{"compound": "O vacancy near the interface of a nitrided SiO2 film on Si(001)", "system": "d = 0.9 Å into Si from interface 1, 2 bonded Si neighbours", "method": "TASK", "remark": "one site in one model; one charge is only metastable; the same calculation in HSE06 missed its lab check", "(0/-1) charge transition level above the Si VBM [eV]": 2.96, "(0/-2) charge transition level above the Si VBM [eV]": 2.18, "(-1/-2) charge transition level above the Si VBM [eV]": 1.41}